tungsten triselenide (space group P6/mmm); GFN1-xTB (tight binding) (remark: doubtful); energy relative to the P-421m structure 51.07 meV/atom